compound	symmetry	system	method	remark	result
F on O's site in amorphous InGaZnO4 of low density (5.24 g/cm³)	-	at an O site originally bonded to Ga at 1.81 Å, Ga at 1.86 Å, Zn at 2.00 Å, Fermi level at the conduction band minimum, against ½F2 and ½O2	r2SCAN meta-GGA	a learned potential made the glass; not checked against measurements; one site in one model	defect formation energy, q = +1 -1.22 eV; defect formation energy, q = -1 0.43 eV
intermediate of the gas-phase oxygen transfer CoCp(CO) + N2O → CoOCp(CO) + N2	-	spin multiplicity 3, containing both old and new bonds	ωB97M-V//ωB97X-D3(BJ)	not checked against measurements	enthalpy at 298 K with respect to the infinitely separated reactants 41.6 kJ/mol
RuSi (ruthenium monosilicide)	Pm-3m, #221	S trapped at a vacancy of Ru, S coordination: 6 Si + 2 Ru	RPBE on rescaled r2SCAN geometries	not checked against measurements; the small cell strains the interstitial, raising its energy	interstitial S–vacancy binding energy without zero-point correction (positive = attractive) 3.46 eV; vacancy trap binding energy for the sulfur interstitial (attraction positive, r2SCAN ZPVE included) 3.49 eV
Ga-doped 4H-SiC (P6₃mc, 1.3×10²¹ cm⁻³, 2.78% of Si sites substituted)	-	neutral dopant in a periodic supercell, hexagonal site with 4 C neighbors, undoped r2SCAN lattice parameters, 3m site symmetry, without SOC	HSE06 on r2SCAN geometries	this method missed its lab check; another form is close in energy, and other methods may prefer it	calculated carrier-induced bandgap shift at matched hole density (undoped host, uniform neutralising background) -0.039 eV; optical effective mass of the undoped host with the same number of holes in a jellium background 0.962 mₑ; unscreened plasma energy of the undoped host at the same hole concentration with a jellium background 1.39 eV
added Sc atom in a-Al2O3	-	q = +2, midgap Fermi level, mean over the most stable site in each supercell	r2SCAN+rVV10 on r2SCAN geometries	not checked against measurements; a learned potential made the glass; an electronic state is unsure; charge or spin leaves the guest in some cells	incorporation energy with respect to bulk Sc -2.56 eV; incorporation energy relative to an isolated Sc atom -6.75 eV
clean (100)-oriented TiN surface	-	Hf atom (bonded to 4 Cl, and to N of the surface) of intact adsorbed HfCl4, at a coverage of 0.86/nm²	PBEsol ΔSCF on r2SCAN+rVV10 geometries	not checked against measurements; less sure for a transition metal in a compound	Hf 4f7/2 CLS relative to Hf coordinated to 4 Cl in an isolated HfCl4 molecule, with the pre-adsorption surface work function added -5.24 eV
methylated amorphous SiO2 (a model of SiOCH), with 2.8 Si-CH3 and 1.4 OH per nm²	-	reaction O-H* + butanal → O-(butanal·H)*, 1.45 nm² cell	rev-vdW-DF2//r2SCAN+rVV10	not checked against measurements; one patch of a glass that a learned potential made; the slab may have a lower form	reaction energy from the separated reactants to the adsorbed products -0.73 eV
amorphous TiO2 with 4.1 OH per 100 Å² of surface	-	tricarbonyl(trimethylenemethane)ruthenium adsorbed on a full inhibitor layer of acetylacetone (enol) (bound by Hacac + OH* → C5H7O2* + H2O; 2.0 per nm²), 10 Pa gas pressure, 1.46 nm² cell	transition-state theory on rev-vdW-DF2//r2SCAN+rVV10	not checked against measurements; one patch of a glass that a learned potential made; with estimated vibrations	log10 of the equilibrium fractional coverage of the molecular (non-dissociated) precursor state at 250 °C, ignoring its reactions -7.7
the reaction Al(CH3CH(CH2)CH3)(N(CH3)2)* → Al(N(CH3)2)* + CH3CH(CH2)CH3* on Al-terminated Al3Ta(110)	-	-	r2SCAN+rVV10//rev-vdW-DF2	this method puts whole depositions too far uphill	energy of reaction with all species adsorbed separately 0.99 eV
splitting of cyclo[CH2CH2CHCHCH] into cyclopentadiene and atomic hydrogen on iridium (211) (all species adsorbed)	-	-	rev-vdW-DF2	-	breaking C-H bond distance at the TS 1.41 angstrom; imaginary frequency of the transition state (magnitude, rigid slab) 579 cm⁻¹; transition-state net Bader charge of the adsorbate 0.01 e; zero-point vibrational energy correction to the forward reaction barrier -0.13 eV
HfZrO4 (HZO)	Pc, #7	oxygen-site fluorine neighboring an interstitial hydrogen atom, polar orthorhombic phase, Hf and Zr in alternate (001) planes, charge +1, spin 1/2, on the O site with 1 Hf and 2 Zr at a mean 2.11 Å, about C1 symmetry, nucleus: Hf with 7 O at 2.04 to 2.27 Å, 3.22 Å from the atom with the most spin	HSE06 hybrid DFT	hardly checked against measurements for such a metal; this charge is never the stable one; the isotropic part lacks core polarization	¹⁷⁷Hf Fermi contact hyperfine interaction -7.93 MHz; ¹⁷⁷Hf anisotropic hyperfine parameter b (A∥ = a + 2b) 3.21 MHz
reaction Ti(CH3)2Cp2* + H* → Ti(CH3)2(Cp)* + CpH* on Si-terminated C54-TiSi2(111)	-	-	rev-vdW-DF2	this method missed its lab check; only an estimate, as no saddle converged	ΔE‡ from the separately adsorbed reactants 2.04 eV
WO3 (tungsten trioxide)	P21/c, #14	interstitial hydrogen atom, growth conditions chosen to minimise the dopant's formation energy, H chemical potential -0.71 eV referenced to the element	r2SCAN with HSE06 band edges + a hydrogenic model with r2SCAN's band mass	a lower state may be missing; not checked against measurements	charge-state 0 formation energy (E_F at the VB maximum) 0.59 eV
monoclinic (P21/c) HfO2 with Yb on 18.8% of the cation sites and compensating vacancies on 4.69% of the O sites	-	stress-free, one quasi-random Hf26Yb6O61 cell	r2SCAN+rVV10	-	mass per unit volume 9.856 g/cm3; effective polar optical phonon frequency 336 cm⁻¹
bare W(110)	-	reaction MoO2Cl2 → MoO2Cl* + Cl* (dissociative adsorption), 1.13 nm² cell	rev-vdW-DF2//r2SCAN+rVV10	not checked against measurements	energy change on going from the separated reactants to the product -4.58 eV; energy of the product at the best site found, relative to the separated reactants -5.06 eV
Ni(acac)2 adsorbed on Al/Ni-terminated NiAl(110) precovered with 1.8 acac per nm²	-	1.64 nm² cell, acac: acetylacetonate	RPBE//rev-vdW-DF2	the same calculation in rev-vdW-DF2 missed its lab check on clean surfaces	E_ads (negative if bound) 0.91 eV; ΔE_ads relative to the clean surface (positive = weaker adsorption) 0.84 eV
Hf0.5Zr0.5O2 doped with 12.5% V (cation-site basis) in the polar orthorhombic Pca2_1 phase, with 3.12% cation vacancies (cation-site basis) as charge compensation	-	fully relaxed Zr14Hf13V4O64 supercell, one special quasi-random structure	r2SCAN+rVV10	linear only in small fields	mean static dielectric constant at fixed strain 34.9; long-axis (a) static dielectric constant, strain-clamped 26.2; static dielectric constant along b at fixed strain 31.0; polar-axis (c) static dielectric constant, strain-clamped 47.4
cubic boron nitride	-	interstitial tungsten atom, growth conditions chosen to minimise the dopant's formation energy, W chemical potential 0 eV referenced to the element	r2SCAN with HSE06 band edges	a lower state may be missing; not converged with the cell's size; an unsure finite-size correction; not checked against measurements	charge-state +2 formation energy (E_F at the VB maximum) 14.86 eV
MoO(C2H4)Cl2/Mo(110)	-	-	optB88-vdW//rev-vdW-DF2	the same calculation in rev-vdW-DF2 missed its lab check	E_f [Mo(s)/CH4(g)/HCl(g)/H2O(g)/H2(g) references] -3.45 eV
amorphous 1:3:6 indium-gallium-zinc oxide	-	Ga atom (neighbours O at 1.85, 1.86 and 1.91 Å; H at 1.54 Å; nearest metal Zn at 3.01 Å; 1.54 Å from the defect) at an O vacancy holding one H (charge -1; as H on metal; the missing O was bonded to 1 In, 1 Ga and 1 Zn; nearest metals Ga at 2.1 Å, Zn at 2.3 Å, Zn at 3.1 Å, In at 3.4 Å and Zn at 3.5 Å)	r2SCAN ΔSCF	not checked against measurements; a learned potential made the glass; it may ionize in a larger cell; metals trap two of the electrons, and in HSE06 such forms are almost never as stable as charge +1; without the cell's charged background, about 0.2 eV higher per unit of positive charge	Ga 2p core-level shift (CLS) from the mean Ga binding energy in the pristine film -0.04 eV
Ca:HfO2 in the antipolar Pbca phase, 3.12 cation% Ca, with compensating V_O on 1.56% of O sites	-	film constrained in plane to the (111) net of the polar phase, biaxially strained by +3%, own lowest-energy orientation, alloy modeled by one Hf31CaO63 SQS	r2SCAN+rVV10	not checked against measurements	ΔE vs. polar Pca21 film -0.5 meV per formula unit
Nb2N (diniobium nitride)	P-31m, #162	nitrogen-site copper, lowest of the nonequivalent sites, elemental-reference or zero-vacancy-energy bounds for the rich limits, equilibrium with other compounds disregarded	PBEsol on r2SCAN geometries	not checked against measurements	solution energy of Cu under Nb-rich conditions, relative to bulk Cu 3.16 eV; solution energy of Cu under N-rich conditions, relative to bulk Cu 6.38 eV
polar orthorhombic (Pca21) ZrO2 with Y on 12.5% of the cation sites, Ti on 6.25% of the cation sites and compensating vacancies on 3.12% of the O sites	-	stress-free, one quasi-random Zr26Y4Ti2O62 cell, single domain, axis 1 the long one and 3 along the polarization as counted from fluorite	DFT-LDA	not checked against measurements; the polar phase is strongly distorted	piezoelectric modulus d33 -1.3 pm/V; piezoelectric modulus d31 1.6 pm/V; piezoelectric modulus d32 -1.4 pm/V; piezoelectric modulus d15 2.0 pm/V; piezoelectric modulus d24 13.2 pm/V; effective piezoelectric coefficient d33,f of a clamped film along c -1.38 pm/V
Ge–H bond cleavage in the germanium cluster model GeH(GeH3)2-H by HF2⁻ in aqueous solution	-	microsolvated by 3 additional H2O, c(etchant) = 1 mol/L, direct path without an adduct	ωB97M-V/C-PCM//B3LYP-D4	this method missed its lab check; the change with temperature is unreliable; ωB97M-V's barriers for Ge and SiGe are far above those from measured etch rates	base-10 logarithm of the per-bond Eyring rate in s⁻¹ at 80 °C and an etchant concentration of 1 mol L⁻¹ -9.3
neutral Na atom interacting with a neutral Ga atom in vacuum	-	lowest-energy state found, with respect to the isolated atoms	scalar-relativistic Hartree-Fock	not checked against measurements	E_int at R = 1 Å 55.77 eV; E_int at R = 1.1 Å 35.71 eV; E_int at R = 1.2 Å 23.79 eV; E_int at R = 1.3 Å 16.46 eV; E_int at R = 1.4 Å 11.76 eV; E_int at R = 1.5 Å 8.605 eV
PdAl	P213	-	LAK	not checked against measurements	G/A (ballistic) across (001) 0.417 ×10¹⁵ S/m²; G/A (ballistic) across (110) 0.405 ×10¹⁵ S/m²; G/A (ballistic) across (111) 0.420 ×10¹⁵ S/m²; mean ballistic G/A, averaged over all planes 0.415 ×10¹⁵ S/m²
Pd2MgCa2	Immm, #71	(001) single crystal, in-plane transport perpendicular to [100], fully diffuse surface scattering (p = 0)	r2SCAN + a Boltzmann size-effect model	not checked against measurements; its bulk resistivity comes from a calculation that missed its lab check	line resistivity at 295 K (5 nm CD, aspect ratio 1) 27.9 uOhm cm; line resistivity at 295 K (10 nm CD, aspect ratio 1) 17.8 uOhm cm; line resistivity at 295 K (20 nm CD, aspect ratio 1) 12.4 uOhm cm
Ru(dmbd)(CO)2 adsorbed on Ru(0001)	-	dmbd: 2,3-dimethylbutadiene	RPBE//rev-vdW-DF2	the same calculation in rev-vdW-DF2 missed its lab check	energy of formation from Ru(s), CH4(g), H2O(g) and H2(g) 9.25 eV
gas-phase dissociative ionization e⁻ + iPrNH2 → iPr + NH2⁺ + 2 e⁻	-	parent molecule: isopropylamine	r2SCAN-D4//ωB97X-D3(BJ)	-	thermochemical reaction threshold ΔE(0 K) 14.30 eV
gaseous As(OH)	-	name: hydroxoarsenic	binary-encounter-Bethe (BEB) theory on Hartree-Fock orbitals with an ωB97M-V threshold	not checked against measurements	total cross section for ionization by electron impact at 70 eV 5.56 Å²; total cross section for ionization by electron impact at 100 eV 5.33 Å²; total cross section for ionization by electron impact at 200 eV 4.17 Å²; total cross section for ionization by electron impact at 500 eV 2.43 Å²; total cross section for ionization by electron impact at 1000 eV 1.47 Å²
GaCl2(H2O)–SbH2 + H2O (aqueous Ga–Sb cleavage, GaSb cluster model)	-	hydrolysis in pure water, 3 additional explicit water molecules	PBE0-D3(BJ)/SMD//B3LYP-D4	this method missed its lab check; the metal has fewer neighbors than in many solids, so may react far more easily than its film; the metal may hold too few waters; ωB97M-V's barriers on metals are below measured ones	Gibbs free energy of activation ΔG‡ at 25 °C for the greatest climb from the reactants or any previously reached minimum 88.9 kJ/mol; log10(k_Eyring/s⁻¹) per bond at 25 °C in pure water -2.8
an intermediate of the gas-phase reaction Al(CH3CH(CH3)O)(CH3)2 + HOSiH2OSiH2OH → Al(OSiH2OSiH2OH)(CH3CH(CH3)O)(CH3) + CH4	-	singlet, whose only reacting bonds are the old H-O and the new Al-O and the new H-C; path: direct proton transfer from the second OH; second reactant: a molecular model of a pair of neighbouring silanols; surface modeled: silica	PBE0-D3(BJ)//ωB97X-D3(BJ)	not checked against measurements	enthalpy at 298 K with respect to the infinitely separated reactants -231.7 kJ/mol